According to PBEsol, BaRh2GeAs (I4mm) (-1.5% biaxial strain in the (001) plane) has a calculated band gap of 0.00 eV.